| formula | space group | case | functional | remark | result |
|---|---|---|---|---|---|
| CCHC(C)CH(C)O adsorbed on Ru(10-11) | - | - | rev-vdW-DF2 | this method missed its lab check | formation energy relative to CH4(g), H2O(g) and H2(g) 6.12 eV |
| cubic RuAl | #221 | v_Al[0] defect, chemical potentials bounded by the elemental phases or spontaneous vacancy formation, competing compounds not considered | RPBE on r2SCAN geometries | not checked against measurements; the vacancy wasn't relaxed in its final electronic state; the vacancy reconstructs | formation energy under Ru-rich conditions 2.27 eV; formation energy under Al-rich conditions 3.54 eV |
| N on O's site in amorphous Ga-Zn oxide (Ga:Zn = 1:1) | - | at an O site originally bonded to Ga at 1.79 Å, Zn at 1.90 Å, Zn at 1.95 Å, Fermi level at the conduction band minimum, against ½N2 and ½O2 | HISS | a learned potential made the glass; not checked against measurements, and a related check on crystals missed; a single hole may be bound too weakly; one site in one model | charged-state formation energy (q = 0) 4.61 eV |
| V_O defect in the interface region of a-Al2O3 on a-InGaZnO4 | - | 6.4 Å deep in a-InGaZnO4 from interface 1, bonded to 2 In and 2 Zn, for EF at the valence band edge of a-InGaZnO4 and O2 molecules as the reservoir | HISS | one site in one model; the defect moves or rebonds away from this site; not converged with the cell's size; a lower structure may be missing; not checked against measurements | ΔHf (q = +2) -3.59 eV |
| single H2O inserted as an intact molecule or an OH pair into a low-density (5.24 g/cm³) a-InGaZnO4 model | - | at a site beside a void where it rests at charge 0 as two hydroxyls, with O bonded to Ga at 1.89 Å, In at 2.20 Å, and O bonded to Zn at 2.11 Å, Zn at 2.12 Å, In at 2.28 Å, Fermi level at the conduction band minimum, against water vapour | HSE06 (relaxed in HSE06) | a learned potential made the glass; not checked against measurements, and a related check on crystals missed; without dispersion; one site in one model; includes a lasting rearrangement of the glass | charged-state formation energy (q = 0) -1.24 eV |
| CCN surface species on an Al3Ti(110) slab with aluminum termination | - | - | r2SCAN+rVV10//rev-vdW-DF2 | the same calculation in rev-vdW-DF2 missed its lab check | formation energy relative to CH4(g), NH3(g) and H2(g) 3.32 eV |
| V_O defect in the interface region of a-HfO2 on a-InGa3Zn2O8 | - | 6.3 Å deep in a-InGa3Zn2O8 from interface 2, bonded to 3 Ga and 1 Zn, for EF at the valence band edge of a-InGa3Zn2O8 and O2 molecules as the reservoir | r2SCAN | one site in one model; not checked against measurements | ΔHf (q = +1) 3.08 eV; ΔHf (q = 0) 3.90 eV |
| CCHCHCHCC* on Rh(211) | - | - | optB88-vdW//rev-vdW-DF2 | the same calculation in rev-vdW-DF2 missed its lab check | E_form using CH4 gas and H2 gas as references 5.78 eV |
| (O2)_i in amorphous In–Ga–Zn–O (In:Ga:Zn = 10:1:1) | - | void-adjacent site, q = 0 geometry: triplet O2, d(O–Zn) = 2.49 Å, no metal bond on the second O, EF = E_CBM, referenced to gas-phase O2 | HSE06 (relaxed in HSE06) | a learned potential made the glass; not checked against measurements, and a related check on crystals missed; without dispersion; one site in one model; includes a lasting rearrangement of the glass | charged-state formation energy (q = -1) 0.80 eV; charged-state formation energy (q = -2) -0.10 eV |
| WCl* on W(110) | - | - | r2SCAN+rVV10//rev-vdW-DF2 | the same calculation in rev-vdW-DF2 missed its lab check; some starts fell apart, so it may be short-lived | E_form (ref. W(s), HCl(g), H2(g)) -0.78 eV |
| Al(N(CH3)2) adsorbed on Al-terminated θ-CuAl2(001) | - | - | RPBE//rev-vdW-DF2 | the same calculation in rev-vdW-DF2 missed its lab check | formation energy referenced to solid Al and gas-phase CH4, NH3 and H2 1.97 eV |
| CH2CC on the Si-terminated (021) facet of TiSi2 in the C49 structure (axis convention a < c < b) | - | - | rev-vdW-DF2 | this method missed its lab check | E_form using CH4 gas and H2 gas as references 3.67 eV |